Simulation summary

r²SCAN shifted to the HSE06 gap with spin–orbit coupling gives Tl4ThTe4 in C2/m, no. 12 a theoretical energy difference ΔE (absorption onset minus band gap) of 0.12 eV, a lowest photon energy with direct absorption coefficient α_dir ≥ 10 μm⁻¹ of 2.01 eV, a direct contribution to the absorption coefficient at 589 nm of 17 per μm and a maximum theoretical PV efficiency for a 0.5-micrometer-thick absorber (direct absorption only) of 27.8 %.